Simulation summary

According to r²SCAN shifted to the HSE06 gap, orthorhombic NaBC₄O₈ (No. 63) has a RI at 589 nm (along a) of 1.51, a b-axis refractive index at 589 nm of 1.76 and a refractive index along the c axis at 589 nm of 1.48.
According to r²SCAN+U shifted to the HSE06 gap, orthorhombic BaTi₆O₁₁ (No. 36) has a RI at 589 nm (along a) of 2.94, a b-axis refractive index at 589 nm of 2.36 and a refractive index along the c axis at 589 nm of 2.66.